Computed values

crystal & space group & method & result \\
\hline
ordered MgPbSe$_{0.5}$Te$_{1.5}$ & Fmm2 & DFT (PBEsol) & volume 37.4 Å³ per atom \\
ScPb2TaO6 & C2/m & r2SCAN meta-GGA & volume 13.4 Å³ per atom \\
Zr2Si2SO7 & Cm & PBE0@PBE & theoretical smallest direct gap 5.603 eV \\
ordered Hf$_{0.5}$Ti$_{0.5}$TaN$_{2}$ & P2/m & DFT (PBE) & density of states within about 0.2 eV of the Fermi level 0.386 states/eV per atom \\